crystal & space group & case & functional & result \\
\hline
SnPb4S2Te3 & I4mm & - & HSE06 & computed lowest direct bandgap 0.285 eV \\
Ba$_4$CaTe$_5$ & R$\bar{3}$m & - & B1WC & computed energy band gap 2.31 eV \\
BaPbZr$_2$O$_6$ & Amm2 & - & PBEsol & formation energy per atom -3.00 eV/atom \\
Cd$_2$Zn$_3$Se$_5$ & I$\bar{4}$m2 & (001) in-plane biaxial strain of +3.6%, no out-of-plane cell relaxation & r²SCAN+D3(BJ) & conduction-band effective mass 0.10 m_0 \\